Q: What does PBEsol + Boltzmann transport with a constant relaxation time give for ZrCuGeAs [P4/nmm] (r2SCAN structure) (remark: the same calculation in r2SCAN missed its lab check on Hall coefficients for a constant mean free path; a component's sign depends on the scattering that is assumed; so anisotropic that a polycrystal's value can lie far from the mean)?
A: The ordinary Hall effect (OHE) coefficient in a weak a-axis magnetic field at 295 K (negative for electrons) is -12.6 ×10⁻¹⁰ m³/C, the initial slope dρ_H/dB of the ordinary Hall resistivity at 295 K for B ∥ c (negative if electron-like) is 2.03 ×10⁻¹⁰ m³/C and the orientationally averaged weak-field ordinary Hall coefficient at 295 K is -7.70 ×10⁻¹⁰ m³/C.

Task: estimate the r2SCAN+SOC + Boltzmann transport with a constant relaxation time result for Ag3O [P-31m] (r2SCAN structure) (remark: the same calculation in r2SCAN missed its lab check on Hall coefficients for a constant mean free path; it has a gap, or nearly one, in some functional, so may be no metal; a component's sign depends on the scattering that is assumed).
Answer: ordinary Hall effect (OHE) coefficient in a weak a-axis magnetic field at 295 K (negative for electrons) -54.3 ×10⁻¹⁰ m³/C, initial slope dρ_H/dB of the ordinary Hall resistivity at 295 K for B ∥ c (negative if electron-like) -12.1 ×10⁻¹⁰ m³/C and orientationally averaged weak-field ordinary Hall coefficient at 295 K -40.2 ×10⁻¹⁰ m³/C

Q: What does PBEsol + Boltzmann transport with a constant mean free path give for L12 Zr$_3$In (r2SCAN structure) (remark: the same calculation in r2SCAN missed its lab check)?
A: The normal Hall coefficient at 295 K (low field, negative for n-type conduction) is 2.90 ×10⁻¹⁰ m³/C.

Q: What does RPBE + Boltzmann transport with electron-phonon scattering give for CsCl-type ScPt (remark: the same calculation in r2SCAN missed its lab check on Hall coefficients for a constant mean free path; the lattice has imaginary phonons at 295 K in one or more functionals; may not be converged; the phonons aren't converged)?
A: The normal Hall coefficient at 295 K (low field, negative for n-type conduction) is 0.026 ×10⁻¹⁰ m³/C.

Q: What does LAK + Boltzmann transport with a constant relaxation time give for BaCd$_2$ [Imma] (r2SCAN structure, axes a < b < c) (remark: the same calculation in r2SCAN missed its lab check on Hall coefficients for a constant mean free path; the mean Hall coefficient's sign depends on the scattering that is assumed)?
A: The ordinary Hall effect (OHE) coefficient in a weak a-axis magnetic field at 295 K (negative for electrons) is -3.29 ×10⁻¹⁰ m³/C, the weak-field ordinary Hall coefficient at 295 K with the magnetic field along the b axis is 14.5 ×10⁻¹⁰ m³/C, the initial slope dρ_H/dB of the ordinary Hall resistivity at 295 K for B ∥ c (negative if electron-like) is 3.02 ×10⁻¹⁰ m³/C and the orientationally averaged weak-field ordinary Hall coefficient at 295 K is 4.75 ×10⁻¹⁰ m³/C.

Task: estimate the r2SCAN+SOC + Boltzmann transport with a constant relaxation time result for Sr2Pt2Cd [Immm] (r2SCAN structure, axes a < b < c) (remark: the same calculation in r2SCAN missed its lab check on Hall coefficients for a constant mean free path; a component's sign depends on the scattering that is assumed).
Answer: ordinary Hall effect (OHE) coefficient in a weak a-axis magnetic field at 295 K (negative for electrons) 0.085 ×10⁻¹⁰ m³/C, weak-field ordinary Hall coefficient at 295 K with the magnetic field along the b axis -1.89 ×10⁻¹⁰ m³/C, initial slope dρ_H/dB of the ordinary Hall resistivity at 295 K for B ∥ c (negative if electron-like) -1.08 ×10⁻¹⁰ m³/C and orientationally averaged weak-field ordinary Hall coefficient at 295 K -0.964 ×10⁻¹⁰ m³/C

Q: What does PBEsol + Boltzmann transport with a constant mean free path give for Sc3TlC [Pm-3m] (r2SCAN structure) (remark: the same calculation in r2SCAN missed its lab check; its Fermi surface is small, so slight doping could change this greatly)?
A: The normal Hall coefficient at 295 K (low field, negative for n-type conduction) is -109 ×10⁻¹⁰ m³/C.

Task: estimate the LAK + Boltzmann transport with a constant mean free path result for Hf$_2$GaSb$_3$ [P-4m2] (r2SCAN structure) (remark: the same calculation in r2SCAN missed its lab check; the mean Hall coefficient's sign depends on the scattering that is assumed; so anisotropic that a polycrystal's value can lie far from the mean).
Answer: ordinary Hall effect (OHE) coefficient in a weak a-axis magnetic field at 295 K (negative for electrons) 1.64 ×10⁻¹⁰ m³/C, initial slope dρ_H/dB of the ordinary Hall resistivity at 295 K for B ∥ c (negative if electron-like) 2.21 ×10⁻¹⁰ m³/C and orientationally averaged weak-field ordinary Hall coefficient at 295 K 1.83 ×10⁻¹⁰ m³/C

Q: What does r2SCAN+SOC + Boltzmann transport with a constant relaxation time give for Pd$_3$Bi$_2$S$_2$ [I2$_1$3] (r2SCAN structure) (remark: the same calculation in r2SCAN missed its lab check on Hall coefficients for a constant mean free path)?
A: The normal Hall coefficient at 295 K (low field, negative for n-type conduction) is 11.2 ×10⁻¹⁰ m³/C.

Q: What does LAK + Boltzmann transport with a constant relaxation time give for Y$_3$Ni$_6$Ga$_2$ [Im-3m] (r2SCAN structure) (remark: the same calculation in r2SCAN missed its lab check on Hall coefficients for a constant mean free path)?
A: The normal Hall coefficient at 295 K (low field, negative for n-type conduction) is -8.87 ×10⁻¹⁰ m³/C.

Task: estimate the r2SCAN + Boltzmann transport with a constant relaxation time result for LaAuAl$_3$ [I4mm] (r2SCAN structure) (remark: this method missed its lab check on Hall coefficients for a constant mean free path).
Answer: ordinary Hall effect (OHE) coefficient in a weak a-axis magnetic field at 295 K (negative for electrons) 1.32 ×10⁻¹⁰ m³/C, initial slope dρ_H/dB of the ordinary Hall resistivity at 295 K for B ∥ c (negative if electron-like) 0.611 ×10⁻¹⁰ m³/C and orientationally averaged weak-field ordinary Hall coefficient at 295 K 1.09 ×10⁻¹⁰ m³/C

Task: estimate the PBEsol + Boltzmann transport with a constant relaxation time result for filled skutterudite LaFe$_4$P$_{12}$ (r2SCAN structure) (remark: the same calculation in r2SCAN missed its lab check on Hall coefficients for a constant mean free path).
Answer: normal Hall coefficient at 295 K (low field, negative for n-type conduction) 10.2 ×10⁻¹⁰ m³/C

Q: What does r2SCAN + Boltzmann transport with a constant relaxation time give for tetragonal LaC$_2$ (r2SCAN structure) (remark: this method missed its lab check on Hall coefficients for a constant mean free path)?
A: The ordinary Hall effect (OHE) coefficient in a weak a-axis magnetic field at 295 K (negative for electrons) is -3.08 ×10⁻¹⁰ m³/C, the initial slope dρ_H/dB of the ordinary Hall resistivity at 295 K for B ∥ c (negative if electron-like) is -2.34 ×10⁻¹⁰ m³/C and the orientationally averaged weak-field ordinary Hall coefficient at 295 K is -2.83 ×10⁻¹⁰ m³/C.

Q: What does HSE06 + Boltzmann transport with a constant mean free path give for Lu$_2$Au$_2$In [P4/mbm] (r2SCAN structure) (remark: the same calculation in r2SCAN missed its lab check; so anisotropic that a polycrystal's value can lie far from the mean)?
A: The ordinary Hall effect (OHE) coefficient in a weak a-axis magnetic field at 295 K (negative for electrons) is 2.93 ×10⁻¹⁰ m³/C, the initial slope dρ_H/dB of the ordinary Hall resistivity at 295 K for B ∥ c (negative if electron-like) is -5.15 ×10⁻¹⁰ m³/C and the orientationally averaged weak-field ordinary Hall coefficient at 295 K is 0.235 ×10⁻¹⁰ m³/C.

Q: What does HSE06 + Boltzmann transport with a constant mean free path give for LaPd$_2$Ga$_3$ [P6/mmm] (r2SCAN structure) (remark: the same calculation in r2SCAN missed its lab check)?
A: The ordinary Hall effect (OHE) coefficient in a weak a-axis magnetic field at 295 K (negative for electrons) is 1.53 ×10⁻¹⁰ m³/C, the initial slope dρ_H/dB of the ordinary Hall resistivity at 295 K for B ∥ c (negative if electron-like) is 1.10 ×10⁻¹⁰ m³/C and the orientationally averaged weak-field ordinary Hall coefficient at 295 K is 1.39 ×10⁻¹⁰ m³/C.

Task: estimate the HSE06 + Boltzmann transport with a constant mean free path result for PdP$_3$ [Im-3] (r2SCAN structure) (remark: the same calculation in r2SCAN missed its lab check).
Answer: normal Hall coefficient at 295 K (low field, negative for n-type conduction) 5.38 ×10⁻¹⁰ m³/C

Q: What does HSE06 + Boltzmann transport with a constant relaxation time give for tetragonal WSi$_2$ [I4/mmm] (r2SCAN structure) (remark: the same calculation in r2SCAN missed its lab check on Hall coefficients for a constant mean free path)?
A: The ordinary Hall effect (OHE) coefficient in a weak a-axis magnetic field at 295 K (negative for electrons) is -9.31 ×10⁻¹⁰ m³/C, the initial slope dρ_H/dB of the ordinary Hall resistivity at 295 K for B ∥ c (negative if electron-like) is 41.8 ×10⁻¹⁰ m³/C and the orientationally averaged weak-field ordinary Hall coefficient at 295 K is 7.71 ×10⁻¹⁰ m³/C.

Task: estimate the PBEsol + Boltzmann transport with a constant mean free path result for fluorite-type PtSn2 [Fm-3m] (r2SCAN structure) (remark: the same calculation in r2SCAN missed its lab check; the mean Hall coefficient's sign depends on the scattering that is assumed).
Answer: normal Hall coefficient at 295 K (low field, negative for n-type conduction) -1.15 ×10⁻¹⁰ m³/C

Task: estimate the HSE06 + Boltzmann transport with a constant mean free path result for hexagonal CuS (r2SCAN structure) (remark: the same calculation in r2SCAN missed its lab check; so anisotropic that a polycrystal's value can lie far from the mean).
Answer: ordinary Hall effect (OHE) coefficient in a weak a-axis magnetic field at 295 K (negative for electrons) 3.92 ×10⁻¹⁰ m³/C, initial slope dρ_H/dB of the ordinary Hall resistivity at 295 K for B ∥ c (negative if electron-like) 6.55 ×10⁻¹⁰ m³/C and orientationally averaged weak-field ordinary Hall coefficient at 295 K 4.79 ×10⁻¹⁰ m³/C

Task: estimate the r2SCAN+SOC + Boltzmann transport with a constant mean free path result for KAu$_4$In$_2$ [I4/mcm] (r2SCAN structure) (remark: the same calculation in r2SCAN missed its lab check; so anisotropic that a polycrystal's value can lie far from the mean).
Answer: ordinary Hall effect (OHE) coefficient in a weak a-axis magnetic field at 295 K (negative for electrons) -2.06 ×10⁻¹⁰ m³/C, initial slope dρ_H/dB of the ordinary Hall resistivity at 295 K for B ∥ c (negative if electron-like) 3.25 ×10⁻¹⁰ m³/C and orientationally averaged weak-field ordinary Hall coefficient at 295 K -0.290 ×10⁻¹⁰ m³/C

Task: estimate the PBEsol + Boltzmann transport with a constant relaxation time result for rock-salt ScP (r2SCAN structure) (remark: the same calculation in r2SCAN missed its lab check on Hall coefficients for a constant mean free path; the mean Hall coefficient's sign depends on the scattering that is assumed).
Answer: normal Hall coefficient at 295 K (low field, negative for n-type conduction) -2.67 ×10⁻¹⁰ m³/C

Task: estimate the PBEsol + Boltzmann transport with a constant mean free path result for alpha-ThSi2-type CaSi$_2$ (r2SCAN structure) (remark: the same calculation in r2SCAN missed its lab check).
Answer: ordinary Hall effect (OHE) coefficient in a weak a-axis magnetic field at 295 K (negative for electrons) 0.836 ×10⁻¹⁰ m³/C, initial slope dρ_H/dB of the ordinary Hall resistivity at 295 K for B ∥ c (negative if electron-like) 1.29 ×10⁻¹⁰ m³/C and orientationally averaged weak-field ordinary Hall coefficient at 295 K 0.986 ×10⁻¹⁰ m³/C

Q: What does r2SCAN+SOC + Boltzmann transport with a constant mean free path give for Y$_2$Rh$_3$Ge [R-3m] (r2SCAN structure) (remark: the same calculation in r2SCAN missed its lab check; so anisotropic that a polycrystal's value can lie far from the mean)?
A: The ordinary Hall effect (OHE) coefficient in a weak a-axis magnetic field at 295 K (negative for electrons) is -1.51 ×10⁻¹⁰ m³/C, the initial slope dρ_H/dB of the ordinary Hall resistivity at 295 K for B ∥ c (negative if electron-like) is 3.00 ×10⁻¹⁰ m³/C and the orientationally averaged weak-field ordinary Hall coefficient at 295 K is -0.011 ×10⁻¹⁰ m³/C.

Task: estimate the HSE06 + Boltzmann transport with a constant relaxation time result for YB$_4$ [P4/mbm] (r2SCAN structure) (remark: the same calculation in r2SCAN missed its lab check on Hall coefficients for a constant mean free path; so anisotropic that a polycrystal's value can lie far from the mean).
Answer: ordinary Hall effect (OHE) coefficient in a weak a-axis magnetic field at 295 K (negative for electrons) -5.09 ×10⁻¹⁰ m³/C, initial slope dρ_H/dB of the ordinary Hall resistivity at 295 K for B ∥ c (negative if electron-like) -21.3 ×10⁻¹⁰ m³/C and orientationally averaged weak-field ordinary Hall coefficient at 295 K -10.5 ×10⁻¹⁰ m³/C

Task: estimate the LAK + Boltzmann transport with a constant mean free path result for Fe2P-type Pt2Ge [P-62m] (r2SCAN structure) (remark: the same calculation in r2SCAN missed its lab check; the mean Hall coefficient's sign depends on the scattering that is assumed).
Answer: ordinary Hall effect (OHE) coefficient in a weak a-axis magnetic field at 295 K (negative for electrons) 5.97 ×10⁻¹⁰ m³/C, initial slope dρ_H/dB of the ordinary Hall resistivity at 295 K for B ∥ c (negative if electron-like) -2.78 ×10⁻¹⁰ m³/C and orientationally averaged weak-field ordinary Hall coefficient at 295 K 3.05 ×10⁻¹⁰ m³/C

Q: What does LAK + Boltzmann transport with a constant relaxation time give for K$_4$Au$_7$Ge$_2$ [R-3m] (r2SCAN structure) (remark: the same calculation in r2SCAN missed its lab check on Hall coefficients for a constant mean free path)?
A: The ordinary Hall effect (OHE) coefficient in a weak a-axis magnetic field at 295 K (negative for electrons) is -3.57 ×10⁻¹⁰ m³/C, the initial slope dρ_H/dB of the ordinary Hall resistivity at 295 K for B ∥ c (negative if electron-like) is -23.7 ×10⁻¹⁰ m³/C and the orientationally averaged weak-field ordinary Hall coefficient at 295 K is -10.3 ×10⁻¹⁰ m³/C.

Q: What does LAK + Boltzmann transport with a constant mean free path give for YAl2Ge2 [P-3m1] (r2SCAN structure) (remark: the same calculation in r2SCAN missed its lab check; so anisotropic that a polycrystal's value can lie far from the mean)?
A: The ordinary Hall effect (OHE) coefficient in a weak a-axis magnetic field at 295 K (negative for electrons) is -6.15 ×10⁻¹⁰ m³/C, the initial slope dρ_H/dB of the ordinary Hall resistivity at 295 K for B ∥ c (negative if electron-like) is -1.41 ×10⁻¹⁰ m³/C and the orientationally averaged weak-field ordinary Hall coefficient at 295 K is -4.57 ×10⁻¹⁰ m³/C.

Q: What does r2SCAN + Boltzmann transport with a constant mean free path give for Lu$_4$PdGa$_{12}$ [Im-3m] (r2SCAN structure) (remark: this method missed its lab check; the bands' parts of the mean Hall coefficient nearly cancel, so unequal scattering could change even its sign)?
A: The normal Hall coefficient at 295 K (low field, negative for n-type conduction) is 3.61 ×10⁻¹⁰ m³/C.

Q: What does r2SCAN + Boltzmann transport with a constant mean free path give for BaPtGe$_3$ [I4mm] (r2SCAN structure) (remark: this method missed its lab check; a component's sign depends on the scattering that is assumed; the bands' parts of the mean Hall coefficient nearly cancel, so unequal scattering could change even its sign)?
A: The ordinary Hall effect (OHE) coefficient in a weak a-axis magnetic field at 295 K (negative for electrons) is -0.060 ×10⁻¹⁰ m³/C, the initial slope dρ_H/dB of the ordinary Hall resistivity at 295 K for B ∥ c (negative if electron-like) is 4.04 ×10⁻¹⁰ m³/C and the orientationally averaged weak-field ordinary Hall coefficient at 295 K is 1.30 ×10⁻¹⁰ m³/C.

Task: estimate the LAK + Boltzmann transport with a constant relaxation time result for Ca$_3$Ag$_8$ [Im-3m] (r2SCAN structure) (remark: the same calculation in r2SCAN missed its lab check on Hall coefficients for a constant mean free path).
Answer: normal Hall coefficient at 295 K (low field, negative for n-type conduction) -4.82 ×10⁻¹⁰ m³/C

Task: estimate the r2SCAN + Boltzmann transport with a constant mean free path result for AuCu3-type LaPb$_3$ (r2SCAN structure) (remark: this method missed its lab check; the mean Hall coefficient's sign depends on the scattering that is assumed).
Answer: normal Hall coefficient at 295 K (low field, negative for n-type conduction) 0.825 ×10⁻¹⁰ m³/C

Task: estimate the PBEsol + Boltzmann transport with a constant relaxation time result for Nb$_3$Ga$_2$ [P4/mbm] (r2SCAN structure) (remark: the same calculation in r2SCAN missed its lab check on Hall coefficients for a constant mean free path; so anisotropic that a polycrystal's value can lie far from the mean).
Answer: ordinary Hall effect (OHE) coefficient in a weak a-axis magnetic field at 295 K (negative for electrons) 3.87 ×10⁻¹⁰ m³/C, initial slope dρ_H/dB of the ordinary Hall resistivity at 295 K for B ∥ c (negative if electron-like) -1.39 ×10⁻¹⁰ m³/C and orientationally averaged weak-field ordinary Hall coefficient at 295 K 2.12 ×10⁻¹⁰ m³/C